DFT results

Task: estimate the r2SCAN+DMFT at 1300 K with U = 1 eV and J = 0.1 eV result for RuNaO2 (C2/m) (u: 1.0, j: 0.1, double counting: following, bands: r2scan, kelvin: 1300) (remark: with mostly assumed scattering).
Answer: paramagnetic DMFT electronic thermal conductivity at 1300 K 4.1 W/m-K